Task: estimate the HSE06 result for jeppeite (K2Ti6O13) (space group C2/m).
Answer: calculated least direct gap 4.59 eV
Experiment gives K2Ti6O13 (C2/m) a band gap of 3.5 eV (powder).